MoOCl4 + 1,3-CHD thermal ALD of Mo on an Mo(110) substrate, doses: 10 Pa for 2 s then 100 Pa for 10 s, with 5 s purges, chd: 1,3-cyclohexadiene by a mean-field microkinetic model on optB88-vdW//rev-vdW-DF2 (worse than guessing on published processes) (remark: this model missed its lab check; saturation is unsure, as dense layers rebuild the surface; no growth of Mo, with solid MoCl2 favoured; that may be false, as this functional puts deposition too far uphill; not yet steady) -> net Mo deposition per ALD cycle at 100 °C 0.00 atoms/nm²
thermal ALD of MoSi2 on Si-terminated tetragonal MoSi2(112) using MoCl5 and then SiH4, doses: 10 Pa for 2 s then 100 Pa for 10 s, with 5 s purges by a mean-field microkinetic model on r2SCAN+rVV10//rev-vdW-DF2 (worse than guessing on published processes) (remark: this model missed its lab check; some by-products' volatility is assumed; saturation is unsure, as dense layers rebuild the surface; no growth of MoSi2, with solid MoCl2 favoured; that may be false, as this functional puts deposition too far uphill; not yet steady) -> net Mo deposition per ALD cycle at 200 °C -0.046 atoms/nm², net Si deposition per ALD cycle at 200 °C -0.10 atoms/nm²
thermal ALD process for Mo3Si with MoCl4 as the first precursor and SiH4 as the second reactant on Si-terminated Mo3Si(110), doses: 10 Pa for 2 s then 100 Pa for 10 s, with 5 s purges by a mean-field microkinetic model on rev-vdW-DF2 (worse than guessing on published processes) (remark: this model missed its lab check; some by-products' volatility is assumed; self-limited growth, off the film's composition; the amount may depend on the film's assumed reach) -> net Mo deposition per ALD cycle at 200 °C 18 atoms/nm², net Si deposition per ALD cycle at 200 °C 36 atoms/nm², net Mo deposition per ALD cycle at 300 °C 25 atoms/nm², net Si deposition per ALD cycle at 300 °C 50 atoms/nm², net Mo deposition per ALD cycle at 400 °C 25 atoms/nm², net Si deposition per ALD cycle at 400 °C 50 atoms/nm²